Simulation summary

When (CH3)2NNH2 adsorbed on Mo(110) precovered with 1.7 PhEt per nm² (1.75 nm² cell, PhEt: ethylbenzene) is calculated with r²SCAN+rVV10//rev-vdW-DF2 (remark: the same calculation in rev-vdW-DF2 missed its lab check on clean surfaces; the search may have missed a lower arrangement of the layer; the clean surface's cell may differ in width), the change in adsorption energy from the clean surface (positive if weaker) is 0.54 eV.
When SiH3 adsorbed on Si-terminated MnP-type RhSi(011) (axes b < a < c) precovered with 4.4 PF3 per nm² (cell cross-section 1.58 nm^2) is calculated with r²SCAN+rVV10//rev-vdW-DF2 (remark: the same calculation in rev-vdW-DF2 missed its lab check on clean surfaces; an adsorbed state may be short-lived), the change in adsorption energy from the clean surface (positive if weaker) is 0.65 eV.